Computed values

rhombohedral ZrP2Se6 (#146), mobile electrons by r2SCAN with spin–orbit coupling => highest power factor normalised by the relaxation time at 300 K 15 ×10¹⁰ W/(m K² s), highest power factor normalised by the relaxation time at 600 K 21 ×10¹⁰ W/(m K² s), highest power factor normalised by the relaxation time at 900 K 22 ×10¹⁰ W/(m K² s)